Calculated properties

According to r²SCAN, Sc3SnN (#65) has an enthalpy of formation of -1.26 eV atom⁻¹.
According to r²SCAN, Ca2Ag2Ga (#12) has an absorption cross section per particle volume (C_abs/V) for a small sphere immersed in water, 400 to 700 nm of 30 μm²/μm³ and an absorption cross section per particle volume (C_abs/V) for a small sphere immersed in water, 700 to 1350 nm of 5.2 μm²/μm³.
According to r²SCAN, AuAlCr4S8 (F-43m) has a m_e* of 0.93 m₀.
At the r²SCAN+rVV10 level, C8H8N2S2 (#14) shows a calculated band gap of 2.37 eV.
At the r²SCAN level, Na2AgP2O7 (#15) shows a hole effective mass m_h* at 3° from [100] of 20 m₀, a hole effective mass along [010] of 36 m₀ and a hole effective mass at 3° from the normal to the ab plane of 37 m₀.
According to r²SCAN, CaZrRh2 (#123) has a mean Bader charge on calcium atoms of 1.29 e, a mean Bader charge on zirconium atoms of 1.65 e and a mean Bader charge on rhodium atoms of -1.47 e.
According to r²SCAN+rVV10, Cs2TaCl6 (#225) has an enthalpy of formation of -2.04 eV atom⁻¹. As measured, Cs2TaCl6 (Fm-3m) has a formation enthalpy of -1711 kJ/mol (single crystal, 298 K).
According to r²SCAN, BiMgS2Br (C2/m) has a m_e* of 0.46 m₀.
According to r²SCAN, B8O (#6) has an elastic tensor component C46 of 11.5 GPa.
At the r²SCAN level, Ni15CuZn4 (#123) shows an EFG V_zz (Cu) of -0.11 ×10²¹ V/m², an EFG asymmetry parameter η at the Cu site of 0.00, an abs(C_Q) for Cu of 0.574 MHz and a highest nuclear quadrupole resonance frequency of copper of 0.287 MHz.
According to r²SCAN+rVV10, TaNb2VTe8 (#160) (remark: metallic, and in good metals electrons carry most of the heat) has a Pugh ratio (K/G) of 1.51, a longitudinal sound velocity v_L of 2.97 km s⁻¹, a transverse acoustic velocity of 1.76 km s⁻¹, a mean acoustic wave velocity of 1.95 km s⁻¹, a T_D of 193 K and a minimum lattice contribution to the thermal conductivity of 0.40 W m-1 K-1.
According to HSE06, RbCuMnCl5 (C2/c) has a calculated smallest direct gap of 1.32 eV.
According to HSE06, HgCdTe2 (#31) has a calculated band gap of 0.72 eV.
At the r²SCAN level, WCr5Ir6 (#10) shows a calculated band gap of 0.00 eV.
At the r²SCAN level, Fe3RhPd2 (#65) shows a perceptual lightness L* of 82, an a* (CIELAB colour) of 0.00, a yellowness (b*) of 1 and a colour coordinate C* (CIELAB) of 1.
At the r²SCAN level, AgAuGa2S4 (#82) shows an energy offset between the first and second valence bands of 0.22 eV.